DFT results

crystal  symmetry  system  functional  remark  result
(010) Bi₂F₈Fe surface  C2/m  7.3 Å thick film  hybrid DFT (HSE06)  -  surface energy 0.37 J/m2
GaHf₅  Cmmm  Pb-for-Ga substitution, substitution level 1/6  optB88-vdW  doubtful: it includes the strain energy of another functional's geometry  substitution energy 0.86 eV
SrAg2Te2  P-3m1  (10-11) surface, 3.5 Å film  N12  -  electron affinity 3.01 eV
CoHf₂N₂  Fmmm  -  MS1  doubtful: the run may have ended in a false, metastable or unconverged electronic or spin state  density of states within about 0.4 eV of the Fermi level 0.356 states/eV per atom; largest spin moment on one atom 0.000 μB
In₂Pt₉Zn  P4/mmm  Ag-for-Pt substitution (site 1 of 4), substitution level 1/18  DFT (PBEsol)  -  lattice constant a 3.977 Å; lattice constant c 11.78 Å; mean distance from the doped site to its 12 nearest neighbours 2.766 Å; change in volume per atom 0.410 %
As₂CuNiSr₂  P6̄m2  -  DFT (PBEsol)  doubtful  density of states within about 0.4 eV of the Fermi level 0.389 states/eV per atom
Cl₄NV  P1̄  neutral antisite Cl on the N sublattice, 36-atom host supercell  vdW-DF2  doubtful  calculated widest gap near the Fermi level 0.709 eV
ZnHg3V4O14  C2  -  DFT (r2SCAN)  doubtful: the cell and its end members may not have kept one structure  energy of mixing from Zn2V2O7 and Hg2V2O7 in the C2/m structure 4.450 meV/atom